Computed values

LAK on r2SCAN geometries predicts that an In atom (bonded to 6 O at 2.13 to 2.39 Å) in amorphous In-Ga-Zn oxide (In:Ga:Zn = 2:1:1) (defect-free, quenched sample 2) (remark: such values missed their lab check, which had only other elements; a learned potential made the glass) has a ¹¹⁵In quadrupolar coupling constant C_Q of 142 MHz.
r2SCAN+rVV10 predicts that the reaction Hf(OtBu)4 → C16H35HfO4* + H* (by C-H scission; Hf(OtBu)4 = tetrakis(tert-butoxo)hafnium) at a full inhibitor layer of acetylacetone (enol) (bound by Hacac → C5H7O2* + ½ H2; 2.5 per nm²), less one molecule per cell, on bare Ru(0001) surface (in-plane cell area 1.57 nm²) has a net Bader charge of the reacting Ru atom at the TS of 0.10 e, a net Bader charge of the reacting C atom at the TS of -0.18 e and a net Bader charge of the reacting H atom at the TS of -0.07 e.
hybrid DFT (HSE06) predicts that a Si dangling bond (backed by three C) near the interface of SiO2 on the polar faces of 4H-SiC (0.8 Å into the 4H-SiC from interface 1, the Si face, (0001), of 4H-SiC against SiO2, total charge +1, reaction: Si-H + H on an anion → bare Si + H2) (remark: one path at one site in one model; the H2 is bound to the site; this method missed its lab check) has an energy of the initial state relative to the neutral dangling bond alone, H2 in the gas and a hole at the valence edge of 4H-SiC of -1.99 eV, an energy of the transition state relative to the neutral dangling bond alone, H2 in the gas and a hole at the valence edge of 4H-SiC of -1.08 eV and an energy of the final state relative to the neutral dangling bond alone, H2 in the gas and a hole at the valence edge of 4H-SiC of -1.41 eV.
ωB97M(2)//PBE0-D3(BJ) predicts that the gas-phase reaction Ta(NtBu)(OiPr)3 → Ta(NtBu)H(OiPr)2 + Me2CO (remark: not checked against measurements; the saddle lies below the separated products) has an enthalpy of activation, ΔH‡, at T = 298 K for one step of 186.5 kJ/mol.